Computed values

orthorhombic HfP₂ (Pnma, No. 62), mobile electrons by HSE06+SOC => Seebeck coefficient at 600 K (doping 1e+20 per cm³) 1 μV/K
pyrochlore La₂Hf₂O₇ (Fd3̄m, No. 227), mobile electrons by HSE06+SOC => Seebeck coefficient at 600 K (doping 1e+18 per cm³) -781 μV/K, Seebeck coefficient at 600 K (doping 1e+19 per cm³) -583 μV/K, Seebeck coefficient at 600 K (doping 1e+20 per cm³) -386 μV/K, Seebeck coefficient at 600 K (doping 1e+21 per cm³) -195 μV/K
hexagonal LaCl₃ (P6₃/m, No. 176), mobile electrons by HSE06+SOC => Seebeck coefficient at 600 K (doping 1e+18 per cm³) -620 μV/K, Seebeck coefficient at 600 K (doping 1e+19 per cm³) -422 μV/K, Seebeck coefficient at 600 K (doping 1e+20 per cm³) -231 μV/K, Seebeck coefficient at 600 K (doping 1e+21 per cm³) -89 μV/K
trigonal NaNiIO₆ (P312, No. 149), hole-type charge carriers by HSE06+SOC (remark: The holes are so heavy that they may hop rather than move in bands, which the calculation assumes) => Seebeck coefficient at 600 K (doping 1e+18 per cm³) 868 μV/K, Seebeck coefficient at 600 K (doping 1e+19 per cm³) 670 μV/K, Seebeck coefficient at 600 K (doping 1e+20 per cm³) 472 μV/K, Seebeck coefficient at 600 K (doping 1e+21 per cm³) 274 μV/K